Simulation summary

Formula; Symmetry; Case; Functional; Result
PuCBr; No. 12; -; r2SCAN+rVV10; "Bader partial charge averaged over Pu sites 1.72 e; Bader partial charge averaged over C sites -1.07 e; Bader partial charge averaged over Br sites -0.65 e"
SmMn2Ge2; No. 139; -; r2SCAN; "Mn–Ge nearest-neighbor distance 2.52 Å; Sm–Ge nearest-neighbor distance 3.19 Å"
CaLa3C; P21/c; -; r2SCAN; "Ca atomic magnetic moment μ(Ca) 0.04 μB; C atomic magnetic moment μ(C) -0.05 μB"
K2TlCu2Cl6; No. 12; -; r2SCAN+U+rVV10; "avg. Bader vol. (K) 22.6 Å3; avg. Bader vol. (Tl) 32.4 Å3; avg. Bader vol. (Cu) 15.1 Å3; avg. Bader vol. (Cl) 33.1 Å3"
BaMg3Pt2; No. 12; -; r2SCAN; "intensity reflection coefficient at 450 nm 46 %; intensity reflection coefficient at 550 nm 62 %; intensity reflection coefficient at 633 nm 66 %; intensity reflection coefficient at 650 nm 66 %"
MnNi4Pt4; No. 139; -; r2SCAN; "avg. Bader vol. (Mn) 9.6 Å3; avg. Bader vol. (Ni) 10.5 Å3; avg. Bader vol. (Pt) 16.7 Å3"
SrLaNi2Sn4; No. 38; 119Sn Mössbauer spectrum; r2SCAN; ⟨δ⟩ relative to CaSnO3 or SnO2 1.86 mm/s
YZrCo4; No. 216; -; r2SCAN; "magnetisation μ0M 0.48 T; spin polarization ratio at the Fermi level -23 %"
GdClF2; Cmcm; -; r2SCAN; "E above hull 0.0 meV atom⁻¹; E_coh per atom 5.58 eV/atom; density 5.84 g cm⁻³"
Ta6Mo5Ni; No. 71; -; r2SCAN; N(EF) including spin-orbit coupling 0.56 per eV per atom
K2VCl4F2; No. 12; -; r2SCAN+U+rVV10; calculated Eg (direct) 1.72 eV
MnRuPdAl; No. 216; -; r2SCAN; formation enthalpy -0.58 eV/atom
AgScUSe4; Imma; -; HSE06; calculated Eg (direct) 1.75 eV
K3Na2AgF9; No. 12; -; r2SCAN; formation enthalpy -2.35 eV/atom
Cs2Pd4U6S17; No. 128; -; r2SCAN; "Vzz at the Cs nucleus 5.38 ×10²¹ V/m²; EFG asymmetry parameter η at the Cs site 0.00; modulus of the cesium nuclear quadrupole coupling e²Qq/h 0.446 MHz; highest Cs NQR frequency 0.096 MHz"
C10H18N2S2; No. 15; -; r2SCAN+rVV10; volume 9.2 Å³ per atom
Ra2CoB6O12; No. 148; -; r2SCAN+U; net spin moment 0.14 μB per atom
LaCu3Al2; No. 65; -; r2SCAN; "Vzz at the La nucleus 1.86 ×10²¹ V/m²; EFG asymmetry parameter η at the La site 0.60; modulus of the lanthanum nuclear quadrupole coupling e²Qq/h 9.28 MHz; highest La NQR frequency 1.91 MHz; Vzz at the Al nucleus 0.48 ×10²¹ V/m²; EFG asymmetry parameter η at the Al site 0.63"
FeIr; No. 8; -; r2SCAN; "rigidity modulus 108 GPa; Young's modulus (Y) 280 GPa; Poisson ratio (ν) 0.30; density 15.5 g cm⁻³; K 235 GPa; universal elastic anisotropy (AU) 0.20"
C7H5NSSe; No. 14; -; r2SCAN+rVV10; "electron effective mass along b 1.1 m₀; electron mass parallel to the a-axis 6.0 m₀"
Cs3YTh2S6; C2/m; -; r2SCAN+rVV10; DOS at the Fermi level 0.51 per eV per atom
Sr2CuO2IBr; I4mm; -; r2SCAN+rVV10 shifted to the HSE06 gap; "refractive index at 589 nm (E ⊥ c) 2.47; RI at 589 nm (along c) 1.99"
Ba5In2; No. 15; -; r2SCAN; number of electrons per f.u. not assigned to any atom 0.22
Sc3CrC3; No. 63; -; r2SCAN; "PDOS(EF) of scandium 3d orbitals per eV per atom of Sc 0.49; PDOS(EF) of chromium 3d orbitals per eV per atom of Cr 0.57; PDOS(EF) of carbon 2p orbitals per eV per atom of C 0.070"